DFT results

1. Ag_5 on clean rutile TiO2(110), most favorable adsorption geometry found, cluster unreacted with the surface: rev-vdW-DF2 (remark: the same calculation in r2SCAN+rVV10 missed its lab check; depends on the slab's thickness) energy released per atom when isolated adatoms aggregate into the cluster (positive if exothermic) 1.03 eV, detachment energy of one atom to an isolated adatom 1.72 eV, E_form per atom (vs. bulk metal) 0.92 eV, binding energy per atom relative to free atoms (positive = bound) 1.85 eV, ΔE of fission into supported clusters of size 3 and 2 0.93 eV